First-principles data

## AgCuLiTaTe$_{4}$ (#16)
GAM results
calculated band gap: 0.97 eV

## Lu5Sb3S (P63/mcm)
PET-OMAD-S (machine-learned potential) results
remark: without LO-TO splitting
highest zone-center phonon frequency: 340 cm⁻¹

## ilmenite-type GeMgO$_{3}$, -1.5% uniaxial strain along [1-100]
PBEsol results
mean electron effective mass: 0.34 electron masses

## B$_{4}$Co$_{2}$Fe (#71)
r2SCAN results
bulk modulus: 279 GPa

## BaO$_{4}$Sr (#12), at 12 GPa
PBEsol results
lattice constant a: 6.418 Å
lattice constant b: 5.003 Å
lattice constant c: 5.003 Å
density: 5.974 g/cm³
mean distance to the nearest neighbour: 1.804 Å
shortest distance from Ba to its first shell of neighbours: 2.477 Å

## BaErP2O8 (P-3m1)
PBEsol results
net magnetic moment: 0.33 μB per atom

## Ag$_{2}$GaInO$_{4}$ (#162)
M06-HF results
median energy of the optical transitions: 16.45 eV

## Ti5Cu3Ru2 (P3m1), on the lattice of Ti5Cu3Al2
HSE06 results
density of states within about 0.2 eV of the Fermi level: 0.690 states/eV per atom